First-principles data

When CsTi₁₅B₂₄Sb₆ (P-31m) is calculated with r2SCAN+rVV10, the G-modulus is 54 GPa and the modulus of elasticity is 138 GPa. We ran a calculation of effective masses (r2SCAN on HSE06's structure, without spin-orbit coupling) on Mg₃Ga₄O₉ (C2/m) and found that its electron density-of-states effective mass is 0.32 mₑ, its valence-band DOS effective mass is 7.25 mₑ, its direction-averaged hole mass is 4.86 mₑ, its minimum energy separation to the next conduction band for states near the CBM is 0.49 eV, its effective electron mass mn* in the direction of lowest mass is 0.30 mₑ and its heaviest principal electron mass is 0.35 mₑ. We ran r²SCAN on Eu₄MgC₃P₂ (I-4m2) (remark: the magnetic order is undecided) and found that its total magnetic moment per atom is 2.80 μB per atom. When Sn2GeO4 (P42/mbc) is calculated with HSE, the calculated Eg is 2.24 eV. We ran r²SCAN on AlPaS4 (I41/amd) and found that its volume per atom is 23.8 Å³ per atom. We ran r²SCAN on a (130)-oriented surface of Hf₂TaC₃ (Immm) and found that its work function φ is 3.48 eV. We ran r²SCAN on K₃ScV₂O₈ (P-3m1) and found that its total magnetic moment per atom is 0.00 μB per atom. We ran r2SCAN+U+rVV10 on sodium ferrate (Cmcm) and found that its K0 is 48 GPa. We ran HSEsol on (NH4)3RbSn4Cl8F4 (P1) and found that its total magnetic moment per atom is 0.00 μB per atom. When K₂PbI₄ (Pbam) is calculated with HSEsol, the total magnetic moment per atom is 0.00 μB per atom. We ran r2SCAN+rVV10 on Sn₃XeO₄₀H₈₈Cl₂₄ (P-1) and found that its E_form is -1.03 eV/atom. We ran r²SCAN on SrSc₂Hf₄S₁₂ (C2/m) and found that its ρ_calc is 4.32 g/cc and its cohesion energy is 5.71 eV/atom.